Simulation summary

[r2SCAN+U] CuCr2O4 [I41/amd]: magnetisation with non-collinear order allowed = 0.39 T, stabilisation of the most favourable collinear or non-collinear magnetic structure with respect to FM = 95 meV per magnetic atom